Simulation summary

Compound & Space group & Functional & Result \\
\hline
Fe4Zn9 & I-43m & DFT-r2SCAN & density 7.70 g/cm³; energy above competing phases -8 meV/atom; cohesive energy 2.48 eV/atom; states at Fermi level 0.31 per eV per atom \\
DyCuZnSi$_{2}$ & I$\bar{4}$m2, tetragonal & DFT-r2SCAN & density 7.15 g/cm³; energy above competing phases 39 meV/atom; states at Fermi level 0.25 per eV per atom \\
BeGa$_{2}$O$_{4}$ & R$\bar{3}$, rhombohedral & DFT-r2SCAN & density 4.53 g/cm³; energy above competing phases 14 meV/atom; cohesive energy 5.30 eV/atom \\
YZr$_{3}$Pt$_{4}$Sn$_{3}$Sb & P$\bar{4}$3m, cubic & DFT-r2SCAN & density 10.13 g/cm³; energy above competing phases 21 meV/atom; cohesive energy 5.87 eV/atom \\